DFT results

1. cubic zinc monoselenide: DFT-HSE06 formation energy per atom -0.88 eV/atom; vs experiment: formation enthalpy -163 kJ/mol (298 K)